| Crystal | Space group | Case | Functional | Remark | Result |
|---|---|---|---|---|---|
| 4H-SiC | - | magnesium substituting for silicon adjacent to magnesium substituting for silicon (MgSi–MgSi), 4H, charge -1, S=3/2, h-site and k-site Si, nearly C1-symmetric | HSE06 | such values missed their lab check; not corrected for spin contamination; values under 150 MHz may be the supercell's | electron spin dipole-dipole part of the fine-structure parameter D 457 MHz; magnitude of the spin-spin contribution to the fine-structure parameter E 117 MHz |
| Si(CH3)(OH)2–OH + HF·H3O⁺ (aqueous Si–O cleavage, low-k OSG cluster model) | - | associative route in 1 M pre-associated etchant with 3 extra explicit solvent waters | r2SCAN-D4/SMD//B3LYP-D4 | this method missed its lab check | relative Gibbs energy of the post-reaction complex (25 °C, separated reactants as zero) -11.2 kJ mol⁻¹ |
| ZrO2 | Pca21 | polar orthorhombic phase (b < c < a), resolved shear on (001) in [010], other stresses zero | r2SCAN | this method missed its lab check; the crystal gives way abruptly | theoretical shear strength at the first true-stress peak 7.40 GPa |
| HfZrO4 | Pc | silicon substituting for hafnium adjacent to silicon substituting for hafnium (SiHf–SiHf), polar orthorhombic phase, Hf and Zr in alternate (001) planes, charge +1, spin 1/2, about C1 symmetry, nucleus: Zr with 7 O at 2.04 to 2.33 Å, 2.33 Å from the atom with the most spin | HSE06 | a lower, rearranged state exists; the isotropic part is numerically unsure by about 3 MHz; the isotropic part lacks core polarization | isotropic ⁹¹Zr HFCC 6.98 MHz |
| AuAl2 | Fm-3m | bromine at an interstitial site (Br(i)), stablest site, Br surrounded by 4 Al and 1 Au atoms, host Au shifted off lattice sites, Br extracted from HBr with H2 evolved | RPBE on rescaled r2SCAN geometries | not checked against measurements; the lowest interstitial has a host atom off its site, which may take a high barrier to reach; in the undisturbed crystal it would dissolve less, bind to vacancies much more strongly and perhaps move faster | solution energy E_sol excluding zero-point energy 3.65 eV; dissolution energy with r2SCAN zero-point correction 3.64 eV |
| bare MgO(100) | - | one impact of a neutral 25 eV Ar atom, incident along the normal, aimed at a point 0.1 Å from the highest atom, which is O, on a line that passes 0.09 Å from O at the top and 0.10 Å from Mg 2.1 Å below the top, slab at 0 K, at the moment of the greatest force on the projectile | r2SCAN molecular dynamics | one trajectory, not a mean | force on the bombarding species 22.8 eV/Å; instantaneous distance of the projectile from the nearest oxygen atom 1.63 Å; projectile depth below the topmost host atom (negative if above) -1.33 Å |
| Mo(CH2CHCH2)(CO)2(a) → Mo(CO)2(a) + CH2CHCH2(a) on the molybdenum (111) surface | - | - | RPBE//rev-vdW-DF2 | the barrier may be far too high, as the path may not begin at the reactant's lowest pose | forward barrier E_a,fwd, referenced to the adsorbed reactant 0.76 eV |
| the reaction SiH3CH3* → SiH2CH3* + H* on Si/Ti-terminated Ti5Si3(0001) | - | - | rev-vdW-DF2 | this method missed its lab check; the program warned about an electronic state; it probably has a faster way to split | forward barrier E_a,fwd, referenced to the adsorbed reactant 0.43 eV; E_TS relative to the gas-phase reactant -2.07 eV |
| alpha-Al2O3 | R-3c | calcium substituting for aluminum adjacent to a vacancy on the aluminum sublattice (CaAl–VAl), charge -3, spin 1/2, about C1 symmetry, nucleus: Al with 6 O at 1.82 to 1.97 Å, 3.86 Å from the atom with the most spin | HSE06 | the isotropic part lacks core polarization | principal ²⁷Al hyperfine coupling of smallest magnitude 11.2 MHz; intermediate-magnitude principal component of A(²⁷Al) 11.3 MHz; largest-magnitude principal value of the ²⁷Al hyperfine tensor 22.8 MHz |
| diffusion of the Co vacancy along the coincidence interface of B20 CoSi(001) with Ti(0001) | - | matched at 6:15 surface cells, rotated by 0°, Ti strained by 3.4% and -0.5% | r2SCAN | this method missed its lab check; an idealized interface; metastable, as the host can rebuild around the defect; the host has moments that may be an artifact; not relaxed in its magnetic state; the saddle's electronic state is unsure; r2SCAN probably overstates its magnetism; the interface was relaxed in a higher electronic state | lowest activation energy for migration along the boundary minus that in the bulk -0.82 eV; migration barrier in the easiest direction minus the bulk's, plus the segregation energy -1.14 eV |
| excess Sb atom in non-crystalline Si3N4 | - | for q = -1, averaged over cells with only the lowest-energy site of each counted | r2SCAN | a learned potential made the glass; the guest binds to a flaw of the glass in some cells | q_Bader(Sb) 0.61 e |
| rock salt AlN with As on 4.17% of the anion sites | - | fully relaxed Al48N46As2 supercell | HSE06 on r2SCAN+rVV10 geometries | this method missed its lab check | calculated electronic band gap (counting any defect levels) 3.2 eV |